DFT results

Calculations on the W-Co-Cu compound WCoCu (space group I4mm, no. 107) with PET-OMat-S (machine-learned potential) yield a formation energy from the elements of 0.2 eV/atom. Calculations on strontium nickel palladium silicide (SrNiPdSi) (space group R3m, no. 160) with PET-OMat-S (machine-learned potential) yield a formation energy from the elements of -0.6 eV/atom. Calculations on SrOsF6 (space group R-3m) with SCAN+rVV10 (remark: doubtful: it includes the strain energy of another functional's geometry) yield a formation energy from the elements of -2.8 eV/atom. Calculations on CuPt2AgAl4 (space group Pmmm) with r²SCAN yield a formation energy from the elements of -0.6 eV/atom. Calculations on the Rh-Co-Ag-Cu compound RhCo3Ag3Cu (space group P-4m2, no. 115) with BEEF-vdW (remark: doubtful: it includes the strain energy of another functional's geometry) yield a formation energy from the elements of 0.4 eV/atom. Calculations on V2Se3Te (space group R3m, no. 160) with optB88-vdW (remark: doubtful: it includes the strain energy of another functional's geometry) yield a formation energy from the elements of -0.6 eV/atom. Calculations on the Ru-Co compound RuCo5 (space group Cmmm, no. 65) with GGA-PBEsol yield a formation energy from the elements of 0.1 eV/atom. With LDA, we obtain for calcium sulfide (CaS2) (space group C2/c, no. 15) (remark: doubtful: it includes the strain energy of another functional's geometry) a formation energy from the elements of -1.5 eV/atom.